Within PBEsol ΔSCF on r2SCAN+rVV10 geometries, a C atom (bonded to 3 H and N; one of 6 alike) of intact adsorbed In(NMe2)3 on a-InGaZnO<sub>4</sub> (6.9 OH/nm²) (coverage 0.86 per nm²) (remark: its lab check passed, but had no case like this; one small patch, and a learned potential made the glass; the surface is metastable, as it has a lower form) is found to have a C 1s BE (vs. E<sub>vac</sub> of the adsorbate-free surface, one-point calibration to experiment) of 290.51 eV.
Within r2SCAN+rVV10, the reaction ZrCp(NMe2)3 → Zr(C5H5)(NMe2)2* + NMe2* (dissociative adsorption) on bare siloxane-terminated α-quartz SiO<sub>2</sub>(0001) (1.44 nm² cell) (remark: one edge is a state of the slab's back) is found to have a highest occupied level of the slab relative to the vacuum level before the reaction of -8.78 eV and a position of the initial slab's lowest empty electronic state relative to E<sub>vac</sub> of -2.26 eV.
An O atom (bonded to 4 Ga; 2.64 Å from the defect) at interstitial H (charge -1; as H on metal; nearest metals Ga at 1.6 Å, Ga at 1.9 Å, Ga at 2.9 Å, Ga at 3.0 Å and Ga at 3.4 Å) in am-Ga<sub>2</sub>O<sub>3</sub> was studied in HSE06 on r2SCAN geometries (remark: such values missed their lab check; a learned potential made the glass; usually not the lowest form at this charge; includes a lasting rearrangement of the glass; the sign means little, as η is near 1), where its ¹⁷O C_Q equals 1.97 MHz.
Within r2SCAN ΔSCF, B on Be's site next to interstitial H in wurtzite BeO in P63mc (charge -2, atom: B with 1 H at 1.13 Å, 2 O at 1.58 to 1.59 Å and 2 Be at 1.85 to 1.92 Å, part of the defect) (remark: such values missed their lab check, which had only other elements) is found to have a B 1s core-level binding energy shift relative to substitutional B on the Be site in charge state +1 of -7.61 eV, an initial-state contribution to the B 1s core-level shift relative to substitutional B on the Be site in charge state +1 of -6.87 eV and a final-state screening term in ΔE<sub>B</sub>(B 1s) relative to B_Be(q = +1) of -0.74 eV.
An O atom (neighbours Ga at 1.90 Å (which has 5 O), Ga at 1.98 Å (4 O), In at 2.11 Å (5 O), Zn at 2.20 Å (5 O); 2.47 Å from the defect) at an O vacancy (charge 0; the missing O was bonded to 2 In and 2 Ga; nearest metals Ga at 1.6 Å, In at 1.8 Å, In at 2.5 Å, Ga at 2.8 Å and Zn at 2.9 Å) in amorphous In-Ga-Zn oxide (In:Ga:Zn = 2:3:1) (1 eV broadening, energy scale calibrated to ZnO's measured peak) was studied in r2SCAN with a full core hole (remark: not checked against measurements; a learned potential made the glass), where its oxygen K-edge photoabsorption cross section at peak 1 of 4 equals 1.19 Mb, its σ<sub>abs</sub> at O K-edge peak 2 of 4 equals 0.78 Mb, its O K-edge absorption cross section at the 3rd of 4 peaks equals 0.80 Mb and its σ<sub>peak</sub> (O K-edge, peak 4 of 4) equals 0.32 Mb.
La,W co-doped antipolar orthorhombic Pbca ZrO<sub>2</sub> with 12.5% La and 6.25% W on the cation sites (stress-free, one quasi-random Zr26La4W2O64 cell) was studied in DFT (PBEsol) (remark: not checked against measurements), where its computed band-gap energy (counting any defect levels) equals 2.47 eV.
the gas-phase dissociative ionization e⁻ + PMe2(tBu) → PMe2⁺ + tBu + 2 e⁻ was studied in PBE0-D3(BJ)//ωB97X-D3(BJ) (remark: not checked against measurements), where its thermodynamic energy threshold E<sub>thr</sub> at 0 K equals 10.58 eV.
Within DFT (PBEsol), the band of the symmetric Si-C stretch of CH3 bonded to Si (one mode per cell) at the reacting site after the step N-H* + SiMe3(NMe2) → N-SiMe3* + HNMe2 on amorphous Si<sub>3</sub>N<sub>4</sub> at surface coverages of 4.3 nm⁻² for NH<sub>2</sub> and 4.3 nm⁻² for NH (1.2 nm² cell) (remark: not checked against measurements; one small patch, and a learned potential made the glass; the product may have lower forms; less sure, as it couples to atoms that were held; rough, from few k-points) is found to have an IR band intensity per simulation cell (sum over both field directions parallel to the surface) of 0.5 km/mol.
Ru at the Σ17 (410)[001] symmetric tilt grain boundary in fcc Cu (substituting for Cu, 1.26 solute atoms per nm²) was studied in DFT (PBEsol) (remark: the functionals differ on the solute's moment), where its magnetic moment at the Ru solute site equals 0.00 Bohr magnetons.
A Ga atom (bonded to 4 O; 1.65 Å from the defect) at an O vacancy (charge +2; the missing O was bonded to 2 Ga and 1 Zn; nearest metals Ga at 1.6 Å, Ga at 2.4 Å, Zn at 2.8 Å, Ga at 3.4 Å and Ga at 3.6 Å) in a-GaZnO (Ga:Zn = 5:1) was studied in r2SCAN meta-GGA (remark: not checked against measurements; a learned potential made the glass; without the cell's charged background, about 0.2 eV higher per unit of positive charge; with the core hole its sign may differ), where its initial-state chemical shift of the Ga 1s binding energy from its mean in the defect-free film equals 0.06 eV and its initial-state Ga 1s core-level binding energy shift relative to the same atom in the defect-free structure equals 0.38 eV.
Within ωB97M-V/C-PCM//B3LYP-D4, Si(OH)<sub>2</sub>F-CH<sub>3</sub> Si-C bond oxidation by H<sub>2</sub>O<sub>2</sub>/F⁻(aq), cluster model of low-k organosilicate glass (3 further explicit waters, etchant at 1 mol/L, its parts already together, multistep oxidation) (remark: this method missed its lab check) is found to have a reactant-complex free energy at 25 °C, referenced to the free reactants of 2.0 kJ mol⁻¹, a Gibbs activation energy ΔG‡ of TS1 measured from the separate reactants (2 H transfers with formation of the Si-O bond, 25 °C) of 58.2 kJ mol⁻¹, a relative Gibbs energy of the intermediate adduct (25 °C, separated reactants taken as zero) of 54.0 kJ mol⁻¹ and a G(product complex) − G(separated reactants) at 25 °C of -329.9 kJ mol⁻¹.
A platinum interstitial defect (Pt<sub>i</sub>) in HZO in Cmmm, #65 was studied in r2SCAN meta-GGA, where its nearest-neighbor Pt-O distance (charge state +2) equals 2.00 angstrom, its nearest-neighbor Pt-O distance (charge state -2) equals 2.30 angstrom and its nearest-neighbor Pt-O distance (charge state -4) equals 2.27 angstrom.
Within ωB97X-D3(BJ), the transition state of the gas-phase silylation Ir(acac)(cod) + SiH2Cl2 → Ir(SiHCl2)(cod) + Hacac (singlet path, step 1 of 2; Hacac: acetylacetone (enol), acac: acetylacetonate, cod: 1,5-cyclooctadiene) is found to have a hydrogen–oxygen distance for the bond that the reaction forms of 2.36 angstrom and a hydrogen-oxygen bond order from Mayer analysis for the bond that the reaction forms of 0.00.
A hydrogen interstitial defect (H<sub>i</sub>) in 2H-tungsten disulfide in P6<sub>3</sub>/mmc, #194 (net spin 1 μB at charge 0 and 0 μB at charge -1) was studied in r2SCAN + one-dimensional multiphonon theory with HSE06 coupling (remark: from an extrapolated curve; such values missed their lab check badly, and real capture can be far faster), where its direct multiphonon-emission cross section for conduction-band electron capture at 300 K, q = 0 equals 4.5e-15 cm².
a single silicon adatom on a bare RuAl(110) surface was studied in transition-state theory on RPBE with rev-vdW-DF2's prefactor (remark: the same calculation in r2SCAN+rVV10 missed its lab check on barriers), where its jump rate per path along the easiest diffusion direction at 25 °C equals 9.3e-08 s⁻¹, its jump rate per path along the easiest diffusion direction at 100 °C equals 0.00099 s⁻¹, its jump rate per path along the easiest diffusion direction at 250 °C equals 39 s⁻¹ and its jump rate per path along the easiest diffusion direction at 400 °C equals 14000 s⁻¹.
A lead-on-zirconium substitution (PbZr) in m-zirconia (charge +1, spin 1/2, about C1 symmetry, nucleus: O with 2 Zr at 2.07 to 2.18 Å and 1 Pb at 2.11 Å, 3.03 Å from the atom with the most spin) was studied in DD-PBE0 on HSE06 geometries, where its ¹⁷O A<sub>iso</sub> equals -0.57 MHz, its anisotropic part b of the ¹⁷O hyperfine interaction (A∥ = a<sub>iso</sub> + 2b) equals -3.24 MHz, its e²qQ/h for ¹⁷O equals -5.27 MHz and its local spin population from Voronoi analysis equals 0.015 electrons.
Within r2SCAN meta-GGA, interfacial Ru replacing Ni in the CSL-matched interface of bcc Ta(110) with NiAl(110) (one solute atom per 0.70 nm², matched at 2:3 surface cells, rotated by 0°, Ta strained by 0.1% and 0.1%) (remark: this method missed its lab check; an idealized interface, with no sites tried inside the Ta; the conductor would break within itself first) is found to have a solute-induced change in the work of separation per solute atom in the Rice-Wang model, solute on the NiAl side after fracture (negative = embrittling) of 0.23 eV and a shift in the work of separation per unit interface area due to segregation, for cleavage leaving the solute on NiAl of 0.05 J m⁻².
Within PBE0-D3(BJ)//ωB97X-D3(BJ), the product complex of the gas-phase protolysis Ti(N(CH3)2)4 + (CH3)3CNH2 → Ti((CH3)3CNH)(N(CH3)2)3 + HN(CH3)2 (singlet) (remark: not checked against measurements) is found to have a ΔH_298 with respect to the isolated reactants of -22.5 kJ mol⁻¹.
an excess Be atom in non-crystalline WSi<sub>2</sub> (relaxed from the largest voids, mean over sites) was studied in RPBE on r2SCAN geometries (remark: not checked against measurements; a learned potential made the glass; the glass settled further at some sites), where its E<sub>sol</sub> (ref. bulk Be) equals -0.07 eV.
The band of the antisymmetric deformation of CH3 bonded to Si (mixed with the antisymmetric deformation of CH3 bonded to Ru and Si; 2 modes per cell) at the reacting site before the step SiMe3* → SiMe2* + Me* (earlier: SiMe3(NMe2) dissociates at its bond to NMe2) on uncovered (0001) face of ruthenium (1.0 nm² cell) was studied in r2SCAN+rVV10, where its proportion of the band due to the named motion equals 75 %.
the reaction HiPr-amd* → iPr-amd* + H* on Al/Cu-terminated θ-CuAl2(101) (HiPr-amd: N,N'-diisopropylacetamidine, iPr-amd: N,N'-diisopropylacetamidinate) was studied in rev-vdW-DF2 (remark: not checked against measurements), where its surface reaction energy ΔE, each adsorbate in its own cell equals -0.39 eV.
SiH<sub>2</sub>Cl<sub>2</sub>* ⟶ SiHCl<sub>2</sub>* + H* on a 7.6 nm⁻² Si-precovered, Si-terminated IrSi(011) surface (b < a < c) (1.57 nm² cell) was studied in harmonic transition-state theory on optB88-vdW//rev-vdW-DF2 (remark: the same calculation in rev-vdW-DF2 missed its lab check on clean surfaces' barriers; a pose with a barely broken bond is lower; an adsorbed state may be short-lived), where its log10 of the reverse rate constant in s⁻¹ at 300 °C, per site at unit coverages equals 2.2.
An iron-on-lanthanum substitution (FeLa) in hexagonal lanthanum oxide (net spin 5 μB at charge 0 and 4 μB at charge -1) was studied in DD-r2SCAN (remark: one vibration describes it poorly; the host also self-traps holes; such values missed their lab check), where its luminescence band width at 0 K for capture of a hole by the defect with charge -1 equals 0.40 eV.
Within transition-state theory on HSE06//r2SCAN+rVV10 with r2SCAN+rVV10's prefactor, a single F adatom on bare rutile TiO2(110) (remark: the same calculation in r2SCAN+rVV10 missed its lab check on barriers; it may desorb before it hops; the program warned about an electronic state; may depend on the cell and k-mesh; depends on the slab's thickness) is found to have a jump rate per path in the next-easiest direction after the easiest at 25 °C of 2e-32 s⁻¹, a jump rate per path in the next-easiest direction after the easiest at 100 °C of 1.8e-23 s⁻¹, a jump rate per path in the next-easiest direction after the easiest at 250 °C of 2.7e-13 s⁻¹ and a jump rate per path in the next-easiest direction after the easiest at 400 °C of 1.2e-07 s⁻¹.
the reaction Al(CH<sub>3</sub>CH(CH<sub>2</sub>)CH<sub>3</sub>)2(Cp)* → Al(CH<sub>3</sub>CH(CH<sub>2</sub>)CH<sub>3</sub>)(Cp)* + CH<sub>3</sub>CH(CH<sub>2</sub>)CH<sub>3</sub>* on Al-terminated Ni<sub>2</sub>Al<sub>3</sub>(10-11) was studied in harmonic transition-state theory on RPBE//rev-vdW-DF2, where its log10 of the reverse rate constant in s⁻¹ at 300 °C, per site at unit coverages equals 4.1 and its log10 of the reactive sticking probability at 300 °C equals -10.3.
Within r2SCAN with a full core hole, an O atom (of a hydroxyl; neighbours Ga at 1.93 Å (which has 5 O), In at 2.25 Å (6 O); H at 0.971 Å; 0.97 Å from the defect) at interstitial H (charge +1; as a hydroxyl; nearest metals Ga at 2.3 Å, Ga at 2.6 Å, In at 2.7 Å, Zn at 3.2 Å and In at 3.2 Å) in amorphous phase of In-Ga-Zn-O with 4:1:1 cation stoichiometry (1 eV broadening, energy scale calibrated to ZnO's measured peak) (remark: not checked against measurements; a learned potential made the glass) is found to have an oxygen K-edge photoabsorption cross section at peak 1 of 3 of 1.78 Mb, a σ<sub>abs</sub> at O K-edge peak 2 of 3 of 0.73 Mb and an O K-edge absorption cross section at the 3rd of 3 peaks of 0.55 Mb.
The mean spectrum of 8 random O atoms in amorphous In-Ga-Zn oxide (In:Ga:Zn = 1:1:4) (defect-free, quenched sample 6, 1 eV broadening, energy scale calibrated to ZnO's measured peak) was studied in r2SCAN with a full core hole (remark: not checked against measurements; a learned potential made the glass), where its O K-edge peak absorption cross section (single peak) equals 1.01 Mb.
A tantalum interstitial defect (Ta<sub>i</sub>) in tetragonal MgZnSe<sub>2</sub> in P-4m2, #115 (an ordered alloy) was studied in DD-RSH-CAM (remark: a lower state may be missing; spin-orbit coupling matters here, and is left out; less sure for a partly filled d or f shell; this method missed its lab check), where its (3+/2+) charge transition level above the VBM equals 0.90 eV, its (3+/2+) charge transition level below the CBM equals 2.85 eV, its (2+/+) charge transition level above the VBM equals 2.78 eV, its (2+/+) charge transition level below the CBM equals 0.97 eV, its (+/0) charge transition level above the VBM equals 3.49 eV and its (+/0) charge transition level below the CBM equals 0.26 eV.
Within r2SCAN-D4//ωB97X-D3(BJ), the gas-phase ion-pair formation e⁻ + Fe(CO)3(thf) → Fe(CO)2(thf)⁻ + CO⁺ + e⁻ (thf: tetrahydrofuran) (remark: not checked against measurements; a ground state's spin is unsure) is found to have a thermodynamic energy threshold E<sub>thr</sub> at 0 K of 15.59 eV.
Interstitial Ag in ZnTe in F-43m was studied in HSE06 hybrid DFT (remark: the guest may have taken a host atom's site), where its nearest-neighbor Ag-Te distance (charge state -1) equals 2.65 angstrom.
a 5-atom Ti cluster on monolayer MoTe2 (unreacted with the surface) was studied in r2SCAN+rVV10 (remark: this method missed its lab check; the flat form isn't level), where its energy of the non-flat (heaped or upright) geometry referenced to the flat-lying geometry equals -1.13 eV.
tetragonal (P42/nmc) HfO<sub>2</sub> doped with Sr on 3.12% of the cation sites, with compensating vacancies on 1.56% and uncompensated vacancies on 3.12% of the O sites (stress-free, one quasi-random Hf31SrO61 cell) was studied in r2SCAN meta-GGA (remark: not checked against measurements; the tetragonal cell is distorted, and is tetragonal only on average), where its shortest axis of the pseudocubic unit cell equals 5.084 angstrom, its pseudocubic lattice parameter b<sub>pc</sub>, with a<sub>pc</sub> ≤ b<sub>pc</sub> ≤ c<sub>pc</sub> equals 5.094 angstrom and its longest pseudocubic axis equals 5.158 angstrom.